Simulation summary

r2SCAN+rVV10 run on CuNaS2 (space group P21/c) finished: atomic volume = 20 Å³/atom
DFT-r2SCAN run on Co5GaS8 (space group F-43m) finished: calculated smallest direct gap = 0.40 eV
r2SCAN+U run on Fe7O8 (space group P-1) finished: net magnetic moment μ = 0.3 μ_B/atom
DFT-HSE06 run on BeHg3S4 (space group I-42m) finished: calculated smallest direct gap = 1.41 eV, calculated band gap including spin-orbit coupling = 1.41 eV
r2SCAN+D4 run on H2S3Si2 (space group P-421c) finished: formation enthalpy = -0.5 eV per atom
derived from the RPA on the volume (on r2SCAN's orbitals) run on Fe7Ni5 (space group P4/mmm) finished: theoretical density from the RPA equilibrium volume = 8.12 g/cm3
DFT-r2SCAN run on LaO9V3 (space group C2221) finished: net magnetic moment μ = 0.0 μ_B/atom
the RPA on the bulk modulus (on r2SCAN's orbitals) run on BiIn2 (space group P63/mmc) finished: random phase approximation (RPA) bulk modulus B = 46.9 GPa
DFT-r2SCAN run on (112) Ru4SiV3 surface (space group P4/mmm) finished: surface energy = 2.5 J m-2
DFT-HSE06 run on N6OP4 (space group Pnnm) finished: Young's modulus calculated with HSE06 = 201 GPa, G_HSE06 = 77 GPa, HSE06 bulk modulus = 170 GPa, specific modulus of elasticity = 77.6 GPa cm³/g
DFT-r2SCAN run on Ge2Os (space group C2/m) finished: formation enthalpy = -0.1 eV per atom
DFT-r2SCAN run on As2Hg (space group I4122) finished: formation enthalpy = 0.0 eV per atom
DFT-r2SCAN run on CaNi5 (space group P6/mmm), (20-21) surface finished: surface energy = 1.8 J m-2
DFT-r2SCAN run on IrKO3 (space group Pm-3m) finished: mass per unit volume = 7.78 g/cm3, ΔE vs. competing phases = 172 meV/atom, cohesive energy of the solid = 4.35 eV per atom, DOS at the Fermi level = 0.38 per eV per atom [expt.: IrKO3 (KSbO3 type, Pn-3): density 6.5 g/cm³]
DFT-HSE06 run on As2CuSb (space group I-42d) finished: calculated band-gap energy = 0.0 eV
PBEsol+DMFT at 600 K with a fixed double counting run on MnCo3Ga4 (space group P4/mmm) finished: magnetic-ion character at the poorer band edge in DMFT, set to 0 if gapless or if a wide band determines the gap = 0.00 %